Calculated properties

Ge(OH)F2-GeH3 + CH3COOOH reaction (aqueous Ge-Ge oxidation, cluster model of Ge), reactants plus 3 explicit H2O, etchant conc. 1 M, multistep oxidative route; ωB97M-V/C-PCM//B3LYP-D4 (remark: this method missed its lab check); ΔG_RC relative to isolated reactants (T = 25 °C) 26.2 kJ/mol; Gibbs energy of the first intermediate relative to the separated reactants (with the bond broken and nothing in its place, 25 °C) 46.0 kJ/mol; ΔG of IM2 relative to isolated reactants at 25 °C (bond broken, vacated site empty) 33.6 kJ/mol; Gibbs energy of the third transition state relative to the separated reactants (Ge-O forms, O-O breaks and 2 H transfers, 25 °C) 99.7 kJ/mol; Gibbs free energy of the product complex relative to the separated reactants at 25 °C -343.7 kJ/mol
amorphous Si2N2O terminated with 1.7 NH2, 3.4 OH and 3.4 NH groups per nm², etch step (*NH)2(*O)Si(OH) + HF(g) + NH3(g) → (*NH)2SiF(OH) + *OH + NH3(g) (HF breaking the Si-O back bond, with NH3 as the proton's relay), Si center, neighbors before reaction O (1.62 Å), O (1.66 Å), N (1.70 Å) and N (1.73 Å), scission of the 1.66 Å bond, 1.18 nm² cell; r2SCAN+rVV10 (remark: a proton is already shared or passed in the adsorbed state; one patch of a glass that a learned potential made; one site of one small amorphous model; the surface is metastable, as it has a lower form); ZPE(TS) − ZPE(adsorbed reactant) 0.05 eV; ZPE contribution to E_coads of both molecules before reaction 0.22 eV
theta-Al2O3 [C2/m], Mg_Al, charge +1, spin 1, on the Al site with 6 O at a mean 1.93 Å, about Cs symmetry, nucleus: Al with 6 O at 1.87 to 1.97 Å, 1.97 Å from the atom with the most spin, mean of 2 alike; PBEsol on HSE06 geometries (remark: the isotropic part lacks core polarization); ²⁷Al Fermi contact coupling A_iso -5.71 MHz; ²⁷Al anisotropic hyperfine constant b (A∥ = a + 2b) 0.29 MHz
water-phase oxidation of Ge-H in the germanium model cluster GeH2(GeH3)-H by H2O2 with HF, +3 explicit H2O, [preassociated etchant] = 1 M, one-step oxidation; ωB97M-V/C-PCM//B3LYP-D4 (remark: this method missed its lab check); ΔG_RC relative to isolated reactants (T = 25 °C) 39.1 kJ/mol; Gibbs free energy of the product complex relative to the separated reactants at 25 °C -329.2 kJ/mol
amorphous In-Ga-Zn oxide (In:Ga:Zn = 2:3:1), O atom (neighbours Ga at 1.81 Å (which has 4 O), In at 2.14 Å (5 O), In at 2.17 Å (4 O); 3.38 Å from the defect) at an O vacancy (charge 0; the missing O was bonded to 3 In; nearest metals In at 1.8 Å, In at 2.0 Å, In at 2.5 Å, Zn at 3.4 Å and Ga at 3.5 Å); HSE06 ΔSCF on r2SCAN geometries (remark: not checked against measurements; a learned potential made the glass); O 1s core-level binding energy shift relative to the O average in the defect-free film -0.79 eV
stibnite Sb2S3, Ca_Sb, 4c site, 6-fold coordinated by sulfur, average site–S distance 2.84 Å; HSE; r_min(Ca–S), charge state q = +1 2.79 Å; distance of the Ca atom from the lattice site, charge +1 0.71 Å; r_min(Ca–S), charge state q = -1 2.82 Å; distance of the Ca atom from the lattice site, charge -1 0.40 Å
reaction Ru(chd)(CO)3* → Ru(chd)(CO)2* + CO* on Ru(10-15) precovered with 5.9 O per nm², 1.69 nm² cell, chd: 1,3-cyclohexadiene; rev-vdW-DF2 (remark: this method missed its lab check on clean surfaces' barriers; a ligand is bound by another atom than usual; the layer rearranges into a higher form than its reference, and a lower one may exist; an adsorbed state may be short-lived; the search may have missed a lower arrangement of the layer); barrier height from the adsorbed reactant to the transition state 0.06 eV
otherwise clean GaSb(110), reaction Cl* → Cl(g) (desorption of a radical) at a surface Ga atom, a neighbouring Sb bears nothing, 1.58 nm² cell; rev-vdW-DF2//r2SCAN+rVV10 (remark: not checked against measurements); E_des 3.00 eV
R3m γ-InSe with 6.25% Zn_In (Zn concentration 1.1×10²¹ cm⁻³), no SOC, bulk layered, periodic neutral dopants at the undoped r2SCAN+rVV10 lattice constants, 3m site beside 3 Se and 1 In, lower half of the layer in z; r2SCAN on r2SCAN+rVV10 geometries (remark: the same calculation in HSE06 missed its lab check; another form is close in energy, and other methods may prefer it); calculated doping-induced change in the separation of the host-like conduction and valence band edges -0.088 eV
solid V(C11H16N)2 (C11H16N has SMILES CN1CCC(c2ccc[cH-]2)CC1), molecular crystal, space group P-1, Z = 2 in the primitive cell; rev-vdW-DF2; dens. 1.309 g/cm³
Al(CH3)3* → Al(CH3)2* + CH3* on the (111) face of Al3Sc, Al/Sc-terminated, with 4.3 N(CH3)2 nm⁻² preadsorbed, slab cell with a surface area of 1.16 nm²; rev-vdW-DF2 (remark: this method missed its lab check on clean surfaces' barriers; the surface itself rearranges; the saddle has no imaginary mode on a rigid slab; the layer rearranges into a higher form than its reference, and a lower one may exist; the barrier may be too low, as DFT didn't follow the whole path); barrier height from the adsorbed reactant to the transition state 1.23 eV
RP-structured Ba5Ti4O13, stress-free, space group Fmm2, the ideal Ruddlesden-Popper cell's axes a ≤ b; DFT-LDA (remark: this method missed its lab check); cell parameter a 3.952 Å; length of lattice vector b 3.952 Å; unit cell parameter c 36.659 Å; unit-cell volume per formula unit (V/Z) 286.28 Å3
low quartz (SiO2), nearest-neighbor Li_i–Sn_Si pair, charge 0, spin 1/2, about C1 symmetry, nucleus: O with 1 Si at 1.59 Å and 1 Sn at 1.96 Å, 1.96 Å from the atom with the most spin; r2SCAN on HSE06 geometries (remark: in a test radical the isotropic part was over 25% off the all-electron value); ¹⁷O A_iso -77.3 MHz; axial component of the ¹⁷O hyperfine tensor, (A∥ − A_iso)/2 -17.1 MHz
Ge(100)-2×1 with the dangling bond of every dimer atom saturated by one H, etch step (*Ge)2(*GeH)Ge(CH3) + HCl(g) → (*Ge)2GeCl(CH3) + *GeH2 (HCl breaking the Ge-Ge dimer bond), A_cell = 1.28 nm²; HSE06-D3(BJ)//r2SCAN+rVV10 with a ωB97M-V cluster correction (remark: r2SCAN+rVV10 missed its lab check on barriers); ΔE‡ relative to the adsorbed reactants 1.48 eV; E(TS) − E(separated reactants) 1.34 eV; energy barrier for the reverse reaction 1.84 eV; largest energy rise from any state to a later one on the reaction profile (overall barrier) 1.48 eV
wurtzite GaN, nearest-neighbor Fe_Ga–B_Ga pair, 0 charge state, S = 5/2, symmetry close to C1; DD-PBE0 on HSE06 geometries; total spin-up minus spin-down population of the B atoms 0.01 electrons; total spin-up minus spin-down population of the Fe atoms 4.07 electrons; total spin-up minus spin-down population of the Ga atoms 0.11 electrons; total spin-up minus spin-down population of the N atoms 0.81 electrons
[Nb(O2)3(H2O)2]⁻ anion in water, roughly dodecahedral, singlet, ligand bound by 6 O; ligand, in any protonation state: peroxide; ωB97M-V/SMD//B3LYP-D4 with no outer waters; E_HOMO -8.861 eV; E(LUMO) (may correspond to a diffuse state) 0.792 eV; ΔE_solv (continuum model) -388.6 kJ/mol; magnitude of the dipole moment with the center of mass as origin 13.28 D